DFT results

r2SCAN+rVV10 gives one Pb atom on defect-free freestanding single-layer 1H-MoS$_{2}$ (at the site where it adsorbs) a net Bader charge of Pb of 0.35 e, a Hirshfeld magnetic moment of Pb of 1.32 Bohr magnetons, a net spin moment of 2 Bohr magnetons and a closest Pb–S distance of 2.63 Å.
r²SCAN predicts that amorphous Pd$_{78}$Cu$_{6}$Si$_{16}$ with one added Pb atom (initially placed in the largest voids and relaxed, averaged over sites) (remark: a learned potential made the glass) has a q$_{Bader}$(Pb) at the lowest-barrier saddle point of 0.61 e, an atomic volume of Pb from Bader analysis, saddle point of the easiest hop of 18.5 Å^3, an atomic magnetic moment of Pb at the saddle of the minimum-barrier hop of 0.0 Bohr magnetons and a nearest-neighbor distance of Pb at the saddle point of the lowest-barrier hop of 2.60 Å.